- ZrN (100) surface, bare before adsorption, with 2.4 × 10¹⁴ O atoms/cm² adsorbed, 0.84 nm² surface cell: r2SCAN+rVV10 (remark: a rebuilt layer, which a real surface needn't reach) electronic work function 3.31 eV, modification-induced work function change, ΔΦ 1.02 eV
- Al$_{3}$Ir (P6$_{3}$/mmc), freestanding [10$\bar{1}$0]-oriented nanowire, 0.46 nm in diameter,, modeled as a periodic Al$_{6}$Ir$_{2}$ cell of 8 atoms: r2SCAN (remark: this method missed its lab check on elements' work functions; partly reconstructed from the ideal cut; magnetic here, unlike the bulk, perhaps spuriously) workfunction ϕ 3.70 eV
- atomic-N-covered Al/Cu-terminated η2-CuAl(001) surface (axes b < c < a), surface cell area 1.23 nm²: rev-vdW-DF2 (remark: the surface itself rearranges; may be far too high, as forms that rebuild the surface were set aside) work function at a coverage of 8.1 per nm² 4.29 eV, average net Bader charge on each adsorbate at 8.1 nm^-2 -2.03 e
- initially bare Ag(111), after adsorbing 13.9 Br per nm², 0.86 nm² cell: r2SCAN+rVV10 (remark: a rebuilt layer, which a real surface needn't reach; this method missed its lab check on level shifts) electronic work function 5.71 eV, modification-induced work function change, ΔΦ 1.21 eV